ethylcyclopentadienyl on the Ru(0001) surface, cell cross-section 1.02 nm^2 by rev-vdW-DF2 -> electron work function at a surface coverage of 3.9 nm⁻² 3.52 eV, mean Bader partial charge summed over each adsorbate, at 3.9 adsorbates per square nanometer -0.47 e
CH₃ adsorbed on Mo(321), cell cross-section 1.11 nm^2 by rev-vdW-DF2 -> electron work function at a surface coverage of 10.8 nm⁻² 3.78 eV, mean Bader partial charge summed over each adsorbate, at 10.8 adsorbates per square nanometer -0.50 e